tetragonal hafnium oxide, F_i center by HSE06 hybrid DFT (remark: a lower state may be missing; a charge may not be stable; the host's gap may be too narrow; this method missed its lab check) -> (+/−) transition level above the valence band 2.03 eV, (+/−) transition level below the conduction band 4.28 eV
substrate-free 1L 2H-MoS2 with one Sb adatom by HSE06 hybrid DFT (remark: such values missed their lab check) -> (+/0) donor level above the valence band 0.86 eV, donor ionization energy (+/0) 1.36 eV, ε(+1/0) vs. vacuum -5.51 eV, acceptor ionization energy (0/−) 2.48 eV, (0/−) acceptor level below the conduction band -0.26 eV, ε(0/-1) vs. vacuum -3.90 eV